{"formula": "gaseous AlH3(NH3)", "case": "name: amminetrihydridoaluminium", "xc": "binary-encounter-Bethe (BEB) theory on G0W0 levels//ωB97X-D3(BJ)", "remark": "not checked against measurements", "electron energy E_max at peak ionization cross section [eV]": 60}
{"formula": "gaseous AlCl2(NEt2)", "case": "name: dichloro(diethylamido)aluminium", "xc": "binary-encounter-Bethe (BEB) theory on G0W0 levels//ωB97X-D3(BJ)", "remark": "not checked against measurements", "electron energy E_max at peak ionization cross section [eV]": 71}
{"formula": "gaseous CHF2CF2", "case": "name: 1,1,2,2-tetrafluoroethyl radical", "xc": "binary-encounter-Bethe (BEB) theory on G0W0 levels//ωB97X-D3(BJ)", "remark": "not checked against measurements", "electron energy E_max at peak ionization cross section [eV]": 113}
{"formula": "gaseous AlH2Br", "case": "name: bromodihydridoaluminium", "xc": "binary-encounter-Bethe (BEB) theory on G0W0 levels//ωB97X-D3(BJ)", "remark": "not checked against measurements", "electron energy E_max at peak ionization cross section [eV]": 57}